DFT results

Within r2SCAN (VASP), O2 on Ru(0001) at +2% strain, bare is found to have a barrier to O$_2$ dissociation of 0.00 eV, a dissociative adsorption energy of O$_2$ of -5.73 eV and a work function before O$_2$ adsorption of 4.85 eV.
O$_2$ on Pt(111) in the presence of 1/4 ML of O adatoms was studied in r2SCAN (VASP), where its barrier to O$_2$ dissociation equals 0.53 eV, its dissociative adsorption energy of O$_2$ equals -1.06 eV and its work function before O$_2$ adsorption equals 5.91 eV.
Within the mean of r2SCAN and BEEF-vdW, O$_2$ on clean Rh(111) is found to have a barrier to O$_2$ dissociation of 0.00 eV, a dissociative adsorption energy of O$_2$ of -3.86 eV and a work function before O$_2$ adsorption of 5.24 eV.
O$_2$ on the (111) face of palladium with 3/8 of a monolayer of O adatoms at sites away from the pair was studied in BEEF-vdW (Quantum ESPRESSO, free layers: 2, k points: 12, layers: 4), where its barrier to O$_2$ dissociation equals 0.75 eV, its dissociative adsorption energy of O$_2$ equals -0.07 eV and its work function before O$_2$ adsorption equals 6.31 eV.
O$_2$ on V(110) in the presence of 1/2 ML of O adatoms was studied in HSE06 (VASP), where its barrier to O$_2$ dissociation equals 0.12 eV, its dissociative adsorption energy of O$_2$ equals -8.48 eV and its work function before O$_2$ adsorption equals 5.36 eV.
Within the mean of r2SCAN and BEEF-vdW, O$_2$ on an O-precovered Pd monolayer on Pt(111) (1/2 ML O) is found to have a barrier to O$_2$ dissociation of 1.66 eV, a dissociative adsorption energy of O$_2$ of 0.53 eV and a work function before O$_2$ adsorption of 6.39 eV.
O2 on Os(0001), with oxygen at 1/4 ML was studied in BEEF-vdW (VASP), where its barrier to O$_2$ dissociation equals 0.00 eV, its dissociative adsorption energy of O$_2$ equals -3.56 eV and its work function before O$_2$ adsorption equals 5.48 eV.